MgCdSn2P4 (I-4)
functional: derived from G0W0 from r2SCAN (with r2SCAN's spin-orbit coupling added)
computed absolute deviation of the G0W0 bandgap with spin-orbit coupling from 1.7 eV: 0.08 eV